Calculated properties

Q: What does WC give for a (110) slab of orthorhombic HfTaSi (space group Fmmm) (d_slab = 6.7 Å) (remark: doubtful: it includes the strain energy of another functional's geometry)?
A: The surface energy per unit area is 2.74 J/m².

Task: estimate the PBEsol result for cubic Co3Fe (space group Pm-3m).
Answer: magnetic moment 1.78 μB/atom